In2VCS (P-6m2); PET-OMat-S (machine-learned potential); lowest zone-center optical phonon frequency (negative if imaginary): 23.78 cm-1
MoSi4C5 (P3m1); GFN1-xTB (tight binding); lowest zone-center optical phonon frequency (negative if imaginary): 81.63 cm-1
ordered Al0.25Ga0.75As (P-43m), lattice fixed to that of AlIn3As4; PET-OMAD-S (machine-learned potential); lowest zone-center optical phonon frequency (negative if imaginary): 81.57 cm-1
Hf3ZrCN3 (Pmm2); PET-MAD-S 1.6 (machine-learned potential); lowest zone-center optical phonon frequency (negative if imaginary): 96.47 cm-1
H2ZnO2, nanosheet, under an in-plane biaxial strain of +1%; PBEsol; lowest zone-center optical phonon frequency (negative if imaginary): 226.2 cm-1
hafnium monosilicide (HfSi) (Cmmm), lattice fixed to that of TiSi; PBE; lowest zone-center optical phonon frequency (negative if imaginary): 171.9 cm-1
ordered Hf0.5Zr0.5N (P4/mmm), +2% isotropic strain within the (001) plane; PBEsol; lowest zone-center optical phonon frequency (negative if imaginary): 169.3 cm-1
Y2F3Cl3 (P-6m2); PET-MAD-S 1.6 (machine-learned potential); lowest zone-center optical phonon frequency (negative if imaginary): -149.4 cm-1